Computed values

glassy In2O3, O atom (bonded to 4 In; 3.85 Å from the defect) at an O vacancy holding one H (charge +1; as H on metal; the missing O was bonded to 3 In; nearest metals In at 2.3 Å, In at 2.7 Å, In at 2.8 Å, In at 2.8 Å and In at 3.6 Å) by LAK on r2SCAN geometries (remark: such values missed their lab check; a learned potential made the glass) => quadrupole coupling C_Q of ¹⁷O 1.49 MHz
HfO2 (Pca2_1, orthorhombic), substitutional vanadium impurity at the Hf site by DD-RSH-CAM (remark: this method missed its lab check on levels) => zero phonon line (electron capture at charge 0) 4.45 eV, relaxation energy (electron capture at charge 0) 1.69 eV, mean phonon energy (electron capture at charge 0) 75 meV, lower bound on the Huang Rhys factor (electron capture at charge 0) 22.4, classical barrier to nonradiative capture (electron capture at charge 0) 1.13 eV, emission peak if radiative (electron capture at charge 0) 2.76 eV